Computed values

compound	system	functional	remark	surface density of contacts between the film's N and the electrode's Pd [per nm²]	closest N(film)···Pd(electrode) contact [Å]	⟨d⟩ of N(film)–Pd(electrode) contacts [Å]	surface density of contacts between the film's Al and the electrode's Pd [per nm²]	closest Al(film)···Pd(electrode) contact [Å]	⟨d⟩ of Al(film)–Pd(electrode) contacts [Å]
(0001)-oriented wurtzite Al0.67Sc0.33N between shorted (110)-oriented palladium electrodes	8 cation layers, ordered alloy with the minority cation in zigzag chains, fcc Pd electrodes strained to the film's in-plane lattice, abrupt interfaces, single domain, at the interface P points away from	r2SCAN+rVV10	not checked against measurements; the electrode is strained by up to 5.6%; an electrode reconstructed	9.6	2.00	2.09	10.9	2.65	2.92